Computed values

According to DFT-r2SCAN, ScSi2 (space group Cmcm) has a formation energy of -0.5 eV/atom. According to r²SCAN+U, Ca2MnV2O8·2H2O (space group P-1, No. 2) has a magnetic moment of 0.3 μB/atom. According to DFT-r2SCAN, LiIO3 (space group Pna21) has a mean Bader basin volume (Li) of 3.0 Å³, a mean Bader basin volume (I) of 18.3 Å³ and a mean Bader basin volume (O) of 16.6 Å³. According to DFT-r2SCAN, In5MgRh6 (space group Cmmm, No. 65) has a volume of 16 Å³/atom. At the DFT-r2SCAN level, CuF6Nb (space group P-31c, No. 163) shows a distance to the next valence band of 0.00 eV. According to DFT-r2SCAN, GaO4Ta (space group C2/m, No. 12) has a field gradient Vzz (Ga) of 3.69 ×10²¹ V/m², a field gradient's asymmetry (Ga) of 0.23, a quadrupole coupling size (Ga) of 15.3 MHz, a highest NQR line (Ga) of 7.69 MHz, a field gradient Vzz (Ta) of 18.8 ×10²¹ V/m² and a field gradient's asymmetry (Ta) of 0.89. At the r²SCAN+U level, Cl6CoNaPu (space group P-31c, No. 163) shows a quadrupole coupling size (Co) of 81.1 MHz, a highest NQR line (Co) of 17.4 MHz, a field gradient Vzz (Cl) of -6.82 ×10²¹ V/m², a field gradient's asymmetry (Cl) of 0.65, a quadrupole coupling size (Cl) of 13.5 MHz and a highest NQR line (Cl) of 7.19 MHz. According to DFT-r2SCAN, MgMn2S4 (space group Imma, No. 74) has a volume of 19 Å³/atom. At the r²SCAN+rVV10 level, C20H13F3N2O2 (space group P-1, No. 2) shows a calculated least direct gap of 2.48 eV. According to r²SCAN+rVV10, Sn5Te4Se (space group I4/mmm) has an absorption of a small sphere in water (400 to 700 nm) of 8.5 μm²/μm³ and an absorption of a small sphere in water (700 to 1350 nm) of 1.7 μm²/μm³. According to DFT-r2SCAN, NiSi2Zr (space group Immm, No. 71) has a states at the Fermi level of 0.28 per eV per atom. At the DFT-r2SCAN level, F6HgNa2Pd (space group P1, No. 1) shows an electron effective mass of 1.50 m_e.